Calculated properties

Crystal, Space group, Case, Method, Remark, net magnetic moment μ [μB per atom], experiment
CuFeP, P-62m, at 6 GPa, DFT-PBEsol, -, 0.6, -
LiNiVO4 (lithium nickel vanadate), "Cmcm, no. 63", -, PBE+U, -, 0.3, -
Co2NiPd3Si3, "Pm, no. 6", lattice fixed to that of Pd3Pt2NiSi3, DFT-PBEsol, -, 0.2, -
O6RuSr2Zr, "P4/mmm, no. 123", "[001] axis strained by -1.5%, remaining dimensions unchanged", DFT-PBEsol, doubtful, 0.0, -
Cd2BiVO6, Cmc21, -, PBE+U, -, 0.0, -
B2Mn2Na2O7, "Cc, no. 9", -, PBE+U, -, 0.6, -
La2FeAlO6, P4/mmm, -, DFT (LDA), doubtful, 0.2, -
Ca4Co2O7, "Cmce, no. 64", -, PBE+U, -, 0.0, -
AlCo2Ir, "Immm, no. 71", -, DFT-PBEsol, -, 0.8, -
CrMnO4, "P21/m, no. 11", "ε_[001] = +0.8%, uniaxial", DFT-PBEsol, -, 0.8, "unstrained Mn0.5Cr0.5O2 (alloy, orthorhombically distorted rutile, CaCl2 type, Pnnm): saturation moment per atom 0.107 μB"
MnPS3 (manganese phosphorus trisulfide), "C2/m, no. 12", "ε_[010] = -1.5%, uniaxial", rev-vdW-DF2, -, 0.0, -
Mg4VN4, P-43m, +2.4% biaxial strain in the (001) plane, DFT-PBEsol, -, 0.1, -
Fe2Tl, Cmmm, -, DFT-r2SCAN, not the ground state, 0.0, -
Au2CdCl6Mn, "R3, no. 146", -, DFT-PBEsol, -, 0.5, -
La4NiO8Pd, "C2/m, no. 12", -, DFT-PBEsol, not the ground state, 0.1, -
Fe3O8Si2, "P21/c, no. 14", -, PBE+U, -, 0.0, -
BaMnO3 (barium manganite), "P63mc, no. 186", "(0001) biaxial strain, ε = +0.75%", DFT-PBEsol, -, 0.6, -
CuNi2, "I4/mmm, no. 139", "(001) biaxial strain, ε = +1%", DFT-PBEsol, -, 0.3, -
Cr4OS3Cl4, Pmm2, -, DFT (LDA), -, 1.0, -
B2 NiMn, Pm-3m, +1.5% shear strain between [001] and [110], rSCAN, -, 2.4, -
AgAl2Co, "P4/mmm, no. 123", lattice fixed to that of CoCuAl2, DFT (LDA), -, 0.0, -
Fe4Ga8Gd, "I4/mmm, no. 139", -, PBE+U, -, 0.1, -
L10 CoPd, -, opposite spins on successive (100) layers, DFT-PBEsol, -, 0.0, CoPd (phase not stated): saturation moment per atom 1.16 μB
fcc Fe, Fm-3m, -, PW91, not the ground state, 0.0, "Fe (fcc, Fm-3m): saturation moment per atom 2.5 μB (film, metastable fcc, epitaxial, high-spin, lattice constant 3.65 A)"